DFT results

compound & system & functional & remark & quadrupole coupling C_Q of ⁷¹Ga [MHz] \\
\hline
In-Ga-O in the amorphous phase (In:Ga at. ratio 1:5) & Ga atom (bonded to 4 O at 1.82 to 2.00 Å), defect-free, quenched sample 5 & HSE06 on r2SCAN geometries & such values missed their lab check; a learned potential made the glass & 30.2 \\